1. V₉O₁₇(104̄) surface (space group P1̄): r2SCAN+U (remark: with the H2O split) cation-site H₂O adsorption energy -1.58 eV, relative energy of adsorption ΔEad(H₂O) − ΔEad(NH₃) at a surface metal or metalloid ion 0.13 eV
2. MnVO₃-II(100) surface: r2SCAN+U (remark: with the H2O split) cation-site H₂O adsorption energy -1.46 eV, relative energy of adsorption ΔEad(CO) − ΔEad(H₂O) at a surface metal or metalloid ion 1.00 eV
3. wolframite NiWO₄(010) surface: r2SCAN+U cation-site H₂O adsorption energy -1.00 eV, relative energy of adsorption ΔEad(H₂O) − ΔEad(NH₃) at a surface metal or metalloid ion 0.24 eV
4. Mn₂O(BO₃) (space group P2₁/c), (121̄) slab: r2SCAN+U cation-site H₂O adsorption energy -0.95 eV, cation-site CO adsorption energy -0.37 eV, relative energy of adsorption ΔEad(CO) − ΔEad(H₂O) at a surface metal or metalloid ion 0.58 eV
5. Ba₂Mn(AsO₄)₂(001) surface (space group P2₁/c): r2SCAN+U cation-site H₂O adsorption energy -0.89 eV, cation-site NH₃ adsorption energy -0.71 eV, relative energy of adsorption ΔEad(H₂O) − ΔEad(NH₃) at a surface metal or metalloid ion -0.18 eV
6. Sr4LaO(BO3)3 (space group Cm), (010) surface, on: cation: DFT-r2SCAN (remark: with the H2O split) cation-site H₂O adsorption energy -3.49 eV
7. Ti₂VO₄(010) surface (space group Fdd2): r2SCAN+U cation-site H₂O adsorption energy -1.16 eV, cation-site CO adsorption energy -1.40 eV, relative energy of adsorption ΔEad(CO) − ΔEad(H₂O) at a surface metal or metalloid ion -0.24 eV
8. AgGaO₂(100) surface (space group Pna2₁): DFT-r2SCAN (remark: with the H2O split) cation-site H₂O adsorption energy -2.00 eV, relative energy of adsorption ΔEad(CO) − ΔEad(H₂O) at a surface metal or metalloid ion 1.18 eV